First-principles data

β-Ga2O3 (space group C2/m) doped with 1.6×10²¹ cm⁻³ Ta (4.17% substitution on the Ga sublattice), dopants: neutral and periodic, site neighbors: 6 O, lattice: undoped r2SCAN, site symmetry: m, SOC: off / TASK on r²SCAN geometries (remark: not checked against measurements; dopant states pin the Fermi level, so the carrier count is an estimate) / computed ε̄_d(maj) − EV of the in-gap Ta d level, majority spin: 4.00 eV / computed lower edge of the majority-spin in-gap Ta d band relative to the VBM: 3.93 eV / computed top of the majority-spin-channel Ta d defect band in the gap, referenced to the VBM: 4.05 eV / occupation of the Ta d level in the gap, majority spin: 100 % / PDOS weight on Ta of the majority-spin Ta-d in-gap state: 78 %
Mg3CdTe4 [#215], point defect Ta_Mg, ordered compound, μi set to the pure elements / r²SCAN+rVV10 with HSE06 band edges (remark: not checked against measurements) / midgap formation energy: 3.71 eV / most stable charge state with the Fermi level at midgap: 1 e